DFT results

Compound  Symmetry  Method  Remark  Mixing energy relative to Ba3SnO and Sr3SnO in the Pm-3m structure [meV atom⁻¹]
Ba2SrSnO  P4/mmm  r2SCAN meta-GGA  doubtful: the cell and its end members may not have kept one structure  24.02